Simulation summary

| Compound | Symmetry | System | Method | Result |
|---|---|---|---|---|
| LaInAlGe2 | P3m1 | - | HSE06 | ΔEf -0.45 eV/atom |
| ZrMoN | P4/nmm | - | PET-OMat-S (machine-learned potential) | incompressibility 230 GPa |
| Ac4N2Se3 | #12 | keeping the Ac4N2S3 lattice | PBEsol | mean distance to the closest neighbouring atom 2.585 Å; mean first-shell distance at the Se site 3.124 Å |
| Ta2VB2 | #127 | - | PBEsol | ΔEf -0.79 eV/atom |
| Ba3As2Bi | #189 | - | PBEsol | Hill shear modulus 14.36 GPa; E_Hill 37.68 GPa; C11 52.57 GPa; C12 29.86 GPa; C13 21.34 GPa; C33 51.57 GPa |
| Ni4ZrTi2Sb4 | #121 | sheared by +1.5% between the [100] and [001] axes | PET-OMat-S (machine-learned potential) | E_strain 0.694 meV per atom; stress in shear 0.776 GPa |
| ordered Cd2Sn0.5Ge0.5O4 | #12 | +1.5% biaxial strain parallel to (010), zero out-of-plane strain | r2SCAN | E_strain 6.012 meV per atom; average in-plane stress (σxx + σyy)/2 (tensile > 0) 4.674 GPa |
| Cu2SnTe3 | Imm2 | +1% biaxial strain in the (010) plane | r2SCAN | cell volume per atom 29.1 Å^3/atom |